r2SCAN+rVV10 run on Pnma SnSe(100) on I-42m Zr3GeO8(101) finished: ideal work of separation (W_sep) = 0.872 J/m^2, closest atomic contact across the interface = 2.22 Å, interface dipole barrier = 0.582 eV
r2SCAN+rVV10 run on F-43m YNiSb(110) on P63/mmc MoTe2(0001) finished: ideal work of separation (W_sep) = 0.758 J/m^2, closest atomic contact across the interface = 2.51 Å, interface dipole barrier = -0.573 eV
r2SCAN+rVV10 run on Fd-3m Si(110) on Pnma GdGaO3(001) finished: ideal work of separation (W_sep) = 2.12 J/m^2, closest atomic contact across the interface = 1.65 Å, interface dipole barrier = 0.612 eV
r2SCAN+rVV10 run on AgMg(110) bonded to NbC(110) finished: separation work = 3.31 J/m^2, effective work of adhesion min(W_sep, 2γ_metal) = 2.18 J/m^2, Young contact angle θY = 0 °, interlayer distance at the interface = 2.15 Å